r²SCAN+rVV10 gives monoclinic C₁₀H₁₅NO₃ [#4] a hole band mass in a direction inclined at 15° to [001] of 7.4 mₑ, a b-axis hole mass m_h,b of 10 mₑ and a hole effective mass at 15° from the normal to the bc plane of 16 mₑ.
r2SCAN predicts that tetragonal Ni₂RhSb [#119] has a mean net atomic charge of Ni from Bader analysis of 0.02 e, a mean net atomic charge of Rh from Bader analysis of -0.49 e and a mean net atomic charge of Sb from Bader analysis of 0.45 e.